First-principles data

Ca2AgSi2 (calcium silver silicide) in C2/m, monoclinic, neutral Ca vacancy defect (Vac_Ca), in the calcium-rich limit by r2SCAN -> formation energy 2.99 eV
Cs5Cu2In2ReSe10 in C2/c, monoclinic, neutral Cu vacancy defect (Vac_Cu), in the copper-rich limit by r2SCAN+rVV10 -> formation energy 1.19 eV
Sr4SbTe2Br in I4/mmm, tetragonal, neutral Br vacancy defect (Vac_Br), in the bromine-rich limit by r2SCAN+rVV10 -> formation energy 4.41 eV
Li4SrSi2S2 in P-3m1, trigonal, neutral S vacancy defect (Vac_S), in the sulfur-rich limit by r2SCAN -> formation energy 5.24 eV
Mg4Pd12B (magnesium palladium boride) in Im-3m, cubic, neutral Mg vacancy defect (Vac_Mg), in the magnesium-rich limit by r2SCAN -> formation energy 3.21 eV
FeV3N4 (iron vanadium nitride) in P-6m2, hexagonal, neutral N vacancy defect (Va_N), in the nitrogen-rich limit by r2SCAN -> formation energy 0.50 eV
NaSr5Zn6O12 (sodium strontium zinc oxide) in Pm, monoclinic, neutral O vacancy defect (Vac_O), in the oxygen-rich limit by r2SCAN -> formation energy 0.19 eV
K2MoO4 (potassium molybdenum oxide) in Fd-3m, cubic, neutral O vacancy defect (Vac_O), in the oxygen-rich limit by r2SCAN -> formation energy 5.23 eV